BaSi2 (space group P6/mmm), neutral Ba vacancy, 36-atom cell by DFT (PBE) -> density of states within about 0.4 eV of the Fermi level 0.551 states/eV per atom
Sr3As2O8 (space group R-3m), Sn substituting for As, 1 in 4 by HSEsol -> calculated widest gap near the Fermi level 3.737 eV, calculated gap between filled and empty levels 0.000 eV, net spin moment of the cell 1 μB, largest spin moment on one atom 0.330 μB
rocksalt BaO (space group No. 225), neutral oxygen-site vacancy, 32 atoms per supercell by DFT (PBE) (remark: doubtful: the moment doesn't fit the electron count, so bands are partly filled on this k-mesh) -> net spin moment of the cell 1.704 μB, largest spin moment on one atom 0.026 μB
ordered Sn$_{0.5}$Si$_{0.5}$O$_{2}$ (space group No. 113) by SCAN (remark: doubtful: it includes the strain energy of another functional's geometry) -> formation energy -2.32 eV/atom
bcc Fe (space group Im-3m) by DFT-LDA (remark: doubtful: the cell isn't fully relaxed) -> bulk modulus 287 GPa [experiment: bulk modulus 168 GPa (bcc)]
Ni2 Ti1 W1 (space group No. 123) by DFT (PBEsol) -> volume 12.9 Å³/atom
In2Ga2Se3Te (space group Pm), sheet, 2 layers by DFT-LDA (remark: doubtful) -> electron affinity 4.59 eV
ordered In$_{0.2}$Ga$_{0.4}$Al$_{0.4}$As (space group No. 8) by DFT (PBE) -> density 4.572 g/cm³, mean distance to the nearest neighbour 2.502 Å, lattice constant a 13.68 Å, lattice constant b 4.124 Å, lattice constant c 10.11 Å, β of the conventional cell 119.5 °